Computed values

| compound | space group | system | method | remark | result |
|---|---|---|---|---|---|
| Fe4Ni5 (010) surface | Immm | 8.8 Å film | PBEsol | - | N(E) within ~0.2 eV of E_F 1.139 states/eV per atom; spin polarization P close to the Fermi level -72.02 %; largest atomic spin magnetic moment 2.903 μB |
| TiW (010) surface | Cmme | 6.8 Å film | r²SCAN | - | surface energy per unit area 2.70 J m⁻² |
| BeHgS2 | I-42d | Zn substituting for Be, 1 in 8 | r²SCAN | - | calculated largest energy gap near the Fermi level 1.777 eV; calculated energy gap between occupied and unoccupied states 1.777 eV |
| VNiGe | P21/m | (010) surface, 8.1 Å film | HSE06 | doubtful: it includes the strain energy of another functional's geometry | surface energy per unit area 2.23 J m⁻² |
| Hf5NbFe4 (101) surface | P4/mmm | 9.2 Å film | HSE06 | doubtful | magnetic moment 0.49 Bohr magnetons per atom |
| ScZrGa4 | Imm2 | Ta_Sc center, 25% Ta | HISS | - | N(E) within ~0.4 eV of E_F 0.219 states/eV per atom |
| Mn4Fe2PtNi3 | P4mm | - | PET-OMat-S (machine-learned potential) | - | lowest zone-centre optic mode frequency (negative when imaginary) 67.64 cm^-1 |
| Hf4ZrSe8Te2 | Cm | - | r²SCAN+D3(BJ) | - | volume 26.5 A^3/atom |
| Sn2HgS3 (100) surface | I4/mmm | 7.9 Å film | r²SCAN+SOC | doubtful: it includes the strain energy of another functional's geometry | surface energy per unit area 0.02 J m⁻² |
| Zr3TiWSi3 | P-6c2 | Hf_Zr center, 1 in 12 | PBEsol | - | N(E) within ~0.4 eV of E_F 0.601 states/eV per atom |
| CrPt4 | C2/m | Au_Pt center (site 1 of 2), 1 in 24 | PBEsol | - | N(E) within ~0.4 eV of E_F 1.173 states/eV per atom; spin polarization P close to the Fermi level 0.79 %; M_tot per cell 0.289 μB; largest atomic spin magnetic moment 2.332 μB |
| aluminium(II) oxide | Immm | - | LDA | - | volume 12.3 A^3/atom |